orthorhombic Ba2GeS4 [#62]; r2SCAN; electronic dielectric constant: 4.93